First-principles data

The (100) surface of LaZrTe3 (space group C2/m) (12.6 Å film) was studied in PBEsol, where its D(E) averaged from about 0.2 eV below to about 0.2 eV above E$_F$ equals 0.619 states/eV per atom. AlB2-type chromium diboride (space group P6/mmm, No. 191) was studied in PBEsol+DMFT, where its largest lasting magnetic moment of any d shell in the paramagnetic regime equals 1.053 Bohr magnetons and its largest equal-time local magnetic moment of any d shell equals 2.143 Bohr magnetons. A sheet of GaSF (space group R3m, No. 160) (3-layer stack) was studied in r2SCAN+D3(BJ), where its calculated energy band gap equals 0.00 eV. a (11$\bar{2}$0)-oriented Cu$_2$BaSe$_2$ surface (space group P$\bar{3}$m1, No. 164) (thickness t = 4.2 Å) was studied in PBEsol+D3 (remark: doubtful: it includes the strain energy of another functional's geometry), where its E$_{surf}$ equals 0.44 J m⁻². Within MS-PBEl, a Ga-on-Hg substitution in HgGeTe (space group P3m1, No. 156) (16.7% Ga doping) is found to have a D(E) averaged from about 0.4 eV below to about 0.4 eV above E$_F$ of 0.331 states/eV per atom. The (11-20) surface of HfPdNiAl (space group P-6m2) (8.3 Å film) was studied in LDA, where its D(E) averaged from about 0.2 eV below to about 0.2 eV above E$_F$ equals 0.648 states/eV per atom. Zr$_2$PS$_2$ (space group R$\bar{3}$m, No. 166) was studied in r2SCAN+D3(BJ), where its calculated energy band gap equals 0.00 eV. Within r2SCAN, a (010) film of TaWMo2 (about 9 Å thick (on the ordered crystal's own axes)) is found to have a D(E) averaged from about 0.2 eV below to about 0.2 eV above E$_F$ of 0.696 states/eV per atom. Within HISS, the (100) surface of YCuOSe (space group P4/nmm) (3.8 Å film) is found to have a calculated E$_g$^dir of 2.344 eV. As measured, bulk YCuOSe (tetragonal, P4/nmm) has an optical gap of 2.58 eV (powder, direct, diffuse reflection). a (10$\bar{1}$0)-oriented Al$_3$PdTa$_2$ surface (space group P6$_3$/mmc, No. 194) (thickness t = 8.9 Å) was studied in r2SCAN, where its D(E) averaged from about 0.2 eV below to about 0.2 eV above E$_F$ equals 0.637 states/eV per atom. Within HSE06, a (11$\bar{2}$0)-oriented Al$_2$Ga$_2$YLa surface (space group P$\bar{3}$m1, No. 164) (thickness t = 8.6 Å) is found to have a D(E) averaged from about 0.2 eV below to about 0.2 eV above E$_F$ of 0.428 states/eV per atom. Within EAM (force field), Al$_4$Cu$_3$ (space group R3m, No. 160) is found to have an elastic constant C$_{44}$ of 49.55 GPa, a ν$_H$ of 0.337, a longitudinal wave velocity of the polycrystalline aggregate of 6.370 km/s, an isotropic aggregate V$_S$ of 3.161 km/s and a Debye temperature derived from elastic moduli of 442.1 K.